Computed values

Crystal & Symmetry & Functional & Result \\
\hline
rhombohedral Sc2HfZr4 & R3m, No. 160 & r²SCAN & mean Bader charge on scandium atoms 0.99 e; mean Bader charge on hafnium atoms -0.17 e; mean Bader charge on zirconium atoms -0.41 e \\
trigonal Na3ScBr6 & P-31c, No. 163 & r2SCAN+rVV10 & Sc–Br nearest-neighbor distance 2.66 Å; Na–Br nearest-neighbor distance 2.88 Å \\
K4Ti4OBr12 & C2/m & HSE & calculated direct band gap 1.97 eV \\
monoclinic Ca2Au3Zn & Cm, No. 8 & r²SCAN & intraband plasma frequency 5.15 eV; root-mean-square Fermi velocity 7.39 ×10⁵ m/s; ρ·λ 14.2 ×10⁻¹⁶ Ω m²; lowest plasma frequency ω_p 4.67 eV; largest principal value of ω_p 5.83 eV; best-axis ρλ 11.5 ×10⁻¹⁶ Ω m² \\